{"compound": "hexagonal SnKSb", "space_group": "P6_3mc", "method": "r²SCAN+rVV10", "density [g/cc]": 4.31, "energy above the lowest-energy combination of other phases [meV atom⁻¹]": -38, "cohesive energy of the solid [eV per atom]": 2.82}
{"compound": "ZrCoGe", "space_group": "Pnma", "method": "r²SCAN+rVV10", "density [g/cc]": 7.97, "energy above the lowest-energy combination of other phases [meV atom⁻¹]": -53, "cohesive energy of the solid [eV per atom]": 5.70, "electronic DOS g(EF) [per eV per atom]": 0.64}
{"compound": "Ti4Ni4Ge7", "space_group": "I4/mmm", "method": "GGA-PBEsol", "density [g/cc]": 7.52, "energy above the lowest-energy combination of other phases [meV atom⁻¹]": 4, "electronic DOS g(EF) [per eV per atom]": 0.58}
{"compound": "Th3Pt5", "space_group": "P-62m", "method": "r²SCAN", "density [g/cc]": 15.76, "energy above the lowest-energy combination of other phases [meV atom⁻¹]": 4, "cohesive energy of the solid [eV per atom]": 7.10, "electronic DOS g(EF) [per eV per atom]": 0.46}